DFT results

Crystal & Case & Theory & Remark & Infrared intensity I$_{⊥}$ (per cell, field perpendicular to the surface plane) [km/mol] \\
\hline
otherwise hydrogen-covered silicon (110) face & band of the bend of SiH bonded to three Si (the higher in wavenumber of 2 such; one mode per cell) beside the reacting site before the step SiH3CH3(g) → SiH2CH3* + H* (at two bonded surface atoms (bare Si and bare Si)), 1.3 nm² cell & r²SCAN+rVV10 & not checked against measurements & 0.3 \\
α-cristobalite SiO$_{2}$(101) slab bearing 4.9 single silanols (≡Si-OH) per square nanometer of surface & band of the O-H stretch of weakly hydrogen-bonded OH bonded to Si (the lower in wavenumber of 2 such; one mode per cell) at the reacting site before the step In-O-H* + HfCl4 → In-O-HfCl3* + HCl (earlier: InMe3 binds at O-H and loses Me as CH4, then H2O replaces the grafted group's Me with OH, releasing CH4 (twice)), 1.6 nm² cell & r²SCAN+rVV10 & not checked against measurements & 16 \\
β-Si3N4(0001) with 6.0 NH2 and 6.0 NH per nm² & band of the torsion of NH2 bonded to Hf (mixed with the wag of NH2 bonded to Hf; rock of NH2 bonded to Hf; one mode per cell) at the reacting site after the step N-Hf(NH2)(NEtMe)2* + NH3 → N-Hf(NH2)2(NEtMe)* + HNEtMe (earlier: Hf(NEtMe)4 binds at N-H and loses NEtMe as HNEtMe, then NH3 replaces the grafted group's NEtMe with NH2, releasing HNEtMe), 1.5 nm² cell & r²SCAN+rVV10 & not checked against measurements; the product may have lower forms; less sure, as it couples to atoms that were held & 2.5 \\
amorphous InGaZnO$_{4}$ surface with 6.9 OH groups per nm² & band of the skeletal bend at Si bonded to Cl, two O and Si (mixed with the symmetric Si-Cl stretch of Cl bonded to Si; one mode per cell) at the reacting site after the step O-Si(SiCl3)Cl2* + H2O → O-Si(SiCl3)Cl(OH)* + HCl (earlier: Si2Cl6 binds at O-H and loses Cl as HCl; SiCl3 = trichlorosilyl), 1.2 nm² cell & DFT-PBEsol & not checked against measurements; one small patch, and a learned potential made the glass; another conformer than in r2SCAN+rVV10; the product may have lower forms & 13 \\
hydroxylated (-111) surface of monoclinic HfO$_{2}$ with 2.3 terminal OH/nm² and 2.3 bridging OH/nm² & band of the Hf-O stretch of OH bonded to two Hf (mixed with the bend of OH bonded to two Hf; the higher in wavenumber of 2 such; one mode per cell) at the reacting site before the step O-H* + O-Hf(OH)3* → (O)2Hf(OH)2* + H2O (earlier: HfCl4 binds at O-H and loses Cl as HCl, then H2O replaces the grafted group's Cl with OH, releasing HCl (three times)), 1.3 nm² cell & rev-vdW-DF2 & not checked against measurements; less sure, as it couples to atoms that were held & 26 \\